Simulation summary

formula  system  method  remark  molecular E_ads, negative for exothermic adsorption [eV]
non-crystalline Al₂O₃ with 7.2 surface OH groups per square nanometer  MoCl5 adsorbed on a full inhibitor layer of hexanethiol (bound by HexSH + OH* → C6H13S* + H2O; 4.5 per nm²), 1.11 nm² supercell  r2SCAN+rVV10  not checked against measurements; one patch of a glass that a learned potential made; the adsorbed precursor has a lower state, perhaps behind a barrier; the slab has a lower form  -0.55
pristine Cu(111)  tricarbonyl(cycloheptatriene)molybdenum adsorbed, 0.88 nm² supercell  r2SCAN+rVV10  the adsorbed molecule has a nearly broken bond  -1.42
pristine W(110)  HfCl4 adsorbed on a full inhibitor layer of methanethiol (bound by MeSH → CH3S* + ½ H2; 8.1 per nm²), 1.48 nm² supercell  optB88-vdW//r2SCAN+rVV10  not checked against measurements  -0.56
amorphous SiO2 with 4.1 OH per nm²  trimethylaluminium adsorbed on a full inhibitor layer of bis(dimethylamino)dimethylsilane (bound by SiMe2(NMe2)2 + H* → SiC4H12N* + C2H7N; 2.1 per nm²), less one molecule per cell,, 1.45 nm² cell  optB88-vdW//r2SCAN+rVV10  not checked against measurements; one patch of a glass that a learned potential made; the reference layer relaxed to a lower form; the slab has a lower form  -1.17
a-Si₃N₄ with an areal density of 4.3 per nm² for NH₂ and 4.3 per nm² for NH  tris(tert-butoxy)(hydroxy)silane adsorbed, 1.16 nm² supercell  rev-vdW-DF2//r2SCAN+rVV10  not checked against measurements; crowded by its periodic images; one patch of a glass that a learned potential made; the slab has a lower form  -1.31
pristine Ru(0001)  bis(cyclopentadienyl)ruthenium adsorbed on a full inhibitor layer of acetylacetone (enol) (bound by Hacac → C5H7O2* + ½ H2; 2.5 per nm²), 1.57 nm² supercell  r2SCAN+rVV10  not checked against measurements  -0.82
bare TiN(100) surface  tricarbonyl(1,3-cyclohexadiene)ruthenium adsorbed on a full inhibitor layer of butylphosphonic acid (bound by BuPO3H2 → PC4H10O3* + ½ H2; 5.6 per nm²), less one molecule per cell,, 1.78 nm² supercell  r2SCAN+rVV10  not checked against measurements  -0.59
non-crystalline HfO₂ with 6.7 surface OH groups per square nanometer  (cyclopentadienyl)tris(dimethylamido)hafnium adsorbed on a full inhibitor layer of pivalic acid (bound by tBuCOOH + OH* → C5H9O2* + H2O; 3.3 per nm²), less one molecule per cell,, 1.19 nm² supercell  rev-vdW-DF2//r2SCAN+rVV10  not checked against measurements; one patch of a glass that a learned potential made  -0.89